TiSi$_{2}$ (space group I4/mmm, tetragonal), on the lattice of TiAl2 / DFT (PBEsol) / mean nearest-neighbour (NN) spacing: 2.743 Å / mean Si-site bond distance (CN = 12): 2.843 Å
ordered Na$_{1.5}$Li$_{1.5}$Sb (space group P3m1, trigonal), on the lattice of Na3Li3As2 / DFT (PBE) / mean nearest-neighbour (NN) spacing: 2.764 Å / mean Sb-site bond distance (CN = 11): 2.986 Å
AlSc$_{2}$BN$_{4}$ (space group Pm, monoclinic), on the lattice of Ga2AlBN4 / DFT (PBEsol) / mean nearest-neighbour (NN) spacing: 1.722 Å / mean Sc-site bond distance (CN = 4): 2.033 Å
Ni$_{3}$Fe$_{3}$O$_{8}$ (space group Imm2, orthorhombic), +1.6% uniaxial strain along [001], other dimensions held / DFT (PBEsol) (remark: doubtful) / mean nearest-neighbour (NN) spacing: 1.899 Å / shortest bond length from O to its first coordination sphere: 1.868 Å / largest O–ligand distance in the first coordination shell: 2.018 Å